Computed values

the reaction Co(Me-amd)2* → Co(CH3NC(CH3)NCH2)(Me-amd)* + H* on Co/Si-terminated CoSi(100) precovered with 5.1 CH3 per nm² (1.56 nm² cell, Me-amd: N,N'-dimethylacetamidinate) was studied in harmonic transition-state theory on optB88-vdW//rev-vdW-DF2 (remark: the same calculation in rev-vdW-DF2 missed its lab check on clean surfaces' barriers; may be too fast, as any rise to the separated fragments isn't counted), where its log10 of the forward rate constant in s⁻¹ at 200 °C equals 0.9, its log10 of the forward rate constant in s⁻¹ at 300 °C equals 3.0, its log10 of the forward rate constant in s⁻¹ at 400 °C equals 4.4 and its decadic logarithm of the reactive sticking coefficient at 300 °C in the absence of blocking by the layer equals 0.0.
Within r²SCAN on r²SCAN+rVV10 geometries, a surface Si atom (bonded to 3 N, and to N of the adsorbate; 1.2 Å below the adsorbate-free surface's top heavy atom) beside reacted Zr(NMe2)4 (split into C6H18FN3Zr (with F from the slab, with no bond to the surface) and C2H6N (on Si)) on β-Si$_{3}$N$_{4}$(0001) slab with 6.0 F and 6.0 NH per nm² on its surface (at a coverage of 0.67/nm²) (remark: other products may be lower) is found to have a Bader charge on Si in the ground state of 3.09 e and a Bader charge of Si with the core hole (hole charge included) of 3.08 e.
Within r²SCAN+rVV10//rev-vdW-DF2, H atom adsorbed on Ir(211) at a CH$_{2}$CHCH$_{2}$ precoverage of 1.8 nm⁻² (surface cell area 1.09 nm²) (remark: the same calculation in rev-vdW-DF2 missed its lab check on clean surfaces) is found to have a ΔE$_{f}$ (vs. H$_{2}$(g)) of -0.88 eV and a ΔE$_{ads}$ relative to the clean surface (positive = weaker adsorption) of 0.04 eV.
non-polar orthorhombic (Pbcn) HfO2 with S on 6.25% of the anion sites (stress-free, Hf32O60S4 cell) was studied in r²SCAN+rVV10 (remark: not checked against measurements), where its shortest axis of the pseudocubic unit cell equals 5.004 Å, its intermediate-length cell edge in the pseudocubic setting equals 5.245 Å and its pseudocubic long-axis length equals 5.698 Å.
Within rev-vdW-DF2, CHCHC(a) → C$_{2}$H$_{2}$(a) + C(a) on the rhodium (100) surface (remark: not checked against measurements) is found to have a Δ$_{r}$E for separately adsorbed species of -1.18 eV.
Ge on La's site next to Ge on La's site in hexagonal La2O3 (P-3m1) (charge -1, spin 1/2, about C1 symmetry) was studied in HSE (remark: this charge is never the stable one), where its spin population summed over all Ge atoms equals 0.51 electrons, its spin population summed over all La atoms equals 0.04 electrons and its spin population summed over all O atoms equals 0.45 electrons.
V_Ga near the SiO$_{2}$/GaN(1-100) interface (depth 1.5 Å in GaN from interface 2, 4 N nearest neighbours) was studied in HSE (remark: one site in one model; this method missed its lab check), where its effective electron correlation energy, U_eff, of the defect in charge state -1 equals 0.43 eV.
Within DD-PBE0 on HSE06 geometries, a Ca substitutional on Ga in beta-Ga$_{2}$O$_{3}$ (C2/m, no. 12) (charge +1, spin 1, on the Ga site with 6 O at a mean 2.00 Å, about C1 symmetry, nucleus: Ga with 4 O at 1.81 to 1.88 Å, 4.99 Å from the atom with the most spin) is found to have an e²qQ/h for ⁶⁹Ga of 34.2 MHz and a site spin magnetisation (Voronoi-cell integration) of -0.004 electrons.